cubic ZrZnCu4 (space group F-43m, #216); HSE06; volume: 14 Å³ per atom
Rb2AgRhH6 (space group P-3m1), -4.5% biaxial strain in the (0001) plane; PET-MAD-S 1.6 (machine-learned potential); energy relative to the unstrained cell: 11.46 meV/atom; mean in-plane stress, positive in tension: -2.733 GPa
orthorhombic HgGeSe (space group Pmn21, #31); PBEsol; volume: 25 Å³ per atom
rhombohedral NaScTi2O6 (space group R3, #146); MACE-MPA-0 (machine-learned potential); elastic constant C44: 44.22 GPa; highest zone-centre vibration of the computed cell: 785.0 cm⁻¹; Poisson's ratio (Hill average): 0.298; longitudinal speed of sound in a polycrystal: 7.279 km/s; transverse speed of sound in a polycrystal: 3.907 km/s; elastic Debye temperature: 578.9 K
tetragonal WMo3 (space group P4/nmm, #129); r²SCAN; volume: 16 Å³ per atom
rhombohedral Cd2Hg2ZnS5 (space group R3m, #160), biaxially strained by -1.5% in the (0001) plane; r2SCAN+D4; volume: 24 Å³ per atom
cubic MgTiPdIn (space group F-43m, #216); PBEsol+DMFT; largest lasting moment of a d shell in the paramagnet: 0.301 μB; largest instantaneous moment of a d shell: 1.738 μB; mass enhancement of the quasiparticles: 1.244
orthorhombic ScGaAl2N4 (space group Cmmm, #65), uniaxial [100] strain of +2.4%; r²SCAN; calculated smallest direct gap: 2.607 eV